First-principles data

Compound, Functional, Mean Bader charge of Ag [e], Mean Bader charge of Zn [e]
face-centered cubic random alloy of composition Ag₀.₈₃₃Zn₀.₁₆₇, DFT-r2SCAN, -0.06, 0.28